First-principles data

| Formula | Space group | Method | Highest polar longitudinal frequency [cm-1] |
|---|---|---|---|
| lanarkite-type MoPb2O5 | - | r²SCAN | 917 |
| SnK2As2S6 | P-3, no. 147 | r2SCAN and r2SCAN+rVV10 | 405 |
| NbTaMgBa3O9 | P3m1, no. 156 | r²SCAN | 803 |
| HfLa2O5 | Pnma, no. 62 | r²SCAN | 659 |